Mg2MnRh3 [P4/mmm, No. 123], neutral manganese-on-rhodium antisite defect (8-fold site), 24-atom cell / vdW-DF2 / density of states within about 0.4 eV of the Fermi level 0.726 states/eV per atom / spin polarisation near the Fermi level -5.53 % / net spin moment of the cell 3.977 μB / largest spin moment on one atom 3.344 μB
Sc3SeSi [P2_1/m, No. 11] / mBEEF (remark: doubtful: it includes the strain energy of another functional's geometry) / energy of formation -1.0 eV per atom
Ca2CuLa(110) surface [P4mm, No. 99], 10.2 Å film / r2SCAN meta-GGA / mean distance to the nearest neighbour 3.104 Å / distance between the film's outermost nuclei 8.053 Å / shortest distance between two atoms 2.863 Å
AuCu2Zn [Pmm2], (110) surface, 6.5 Å film / r2SCAN meta-GGA / mean distance to the nearest neighbour 2.543 Å / distance between the film's outermost nuclei 4.641 Å / shortest distance between two atoms 2.487 Å